First-principles data

compound	symmetry	case	method	remark	specific surface energy [J/m²]
Ir2Al9	P21/c	(001) surface, 13.1 Å film	PET-MAD-S 1.6 (machine-learned potential)	-	1.83
Co2Pd	I4/mmm	(110) surface, 3.7 Å film	MEAM (force field)	-	2.02
AuNi	P4/mmm	(110) surface plane, d<sub>slab</sub> = 4.2 Å	GGA-PBE	-	1.27
orthorhombic zinc silicon nitride	-	(010) surface plane, d<sub>slab</sub> = 9.4 Å	PBE+D3(BJ)	doubtful: it includes the strain energy of another functional's geometry	2.42
ordered In<sub>0.5</sub>Al<sub>0.5</sub>As	P-3m1	(10-10) surface plane, d<sub>slab</sub> = 6.7 Å	DFT-LDA	doubtful: it includes the strain energy of another functional's geometry	0.74
wurtzite aluminum phosphide	P6<sub>3</sub>mc	(11-20) surface plane, d<sub>slab</sub> = 7.7 Å	AM05	-	0.85
CsCl-type CoBe	-	(110) surface plane, d<sub>slab</sub> = 7.3 Å	MACE-MPA-0 (machine-learned potential)	-	2.69
TiZrN	Pmn2<sub>1</sub>	(100) surface plane, d<sub>slab</sub> = 4.8 Å	DFT-LDA	-	2.67